DFT results

## MoOBr2 adsorbed on Mo(110) precovered with 8.9 C per nm², 1.12 nm² cell
rev-vdW-DF2 results
remark: the surface itself rearranges; the layer rearranges into a higher form than its reference, and a lower one may exist; an adsorbed state may be short-lived; the layer has a lower arrangement that the search missed; may include a further rebuilding of the surface
shortest bond between an Mo atom of the adsorbate and an Mo atom of the surface: 2.49 Å
d_min(Br–Mo), adsorbate Br to surface Mo: 2.55 Å
d_min(O–Mo), adsorbate O to surface Mo: 1.84 Å
longest molybdenum-bromine bond length in the adsorbate: 2.93 Å
intra-adsorbate Mo–O bond length: 2.09 Å

## Mo(NH)Br(ads) on β-Mo2N(001) (Mo/N-term.)
rev-vdW-DF2 results
shortest bond between an Mo atom of the adsorbate and an Mo atom of the surface: 2.66 Å
d_min(Br–Mo), adsorbate Br to surface Mo: 2.70 Å
d_min(N–Mo), adsorbate N to surface Mo: 2.05 Å
intra-adsorbate Mo–Br bond length: 2.52 Å
intra-adsorbate Mo–N bond length: 1.86 Å
intra-adsorbate N–H bond length: 1.02 Å